First-principles data

HSE06 run on V3W6Mo2 [C2/m] finished: volume per atom = 15 A^3/atom
MACE-MPA-0 (machine-learned potential) run on Ge5SnS5Se [No. 156] finished: volume per atom = 22 A^3/atom
MACE-MPA-0 (machine-learned potential) run on BaSrIrMg [R3m] finished: volume per atom = 37 A^3/atom
r2SCAN run on ordered InGa0.5Al0.5O3 [No. 8], +1% biaxial strain in the (010) plane finished: volume per atom = 12 A^3/atom